Crystal; System; Method; Remark; Mean energy of the lowest minority-spin W d level in the conduction band (above the valence band edge) [eV]; Bottom of the lowest minority-spin W d level in the conduction band (above the valence band edge) [eV]; Top of the lowest minority-spin W d level in the conduction band (above the valence band edge) [eV]; Filling of the lowest minority-spin W d level in the conduction band [%]; Share on W of the lowest minority-spin W d level in the conduction band [%]
W-substituted R3m InGaZnO4 (Zn-site fraction 4%, dopant density 4.9×10²⁰ cm⁻³); layered crystal, Ga and Zn never sharing a layer, neutral dopant supercell, cell not relaxed after doping (undoped r2SCAN lattice), 3m site, no spin-orbit; TASK on r2SCAN geometries; not checked against measurements; 4.92; 4.73; 5.04; 0.0; 60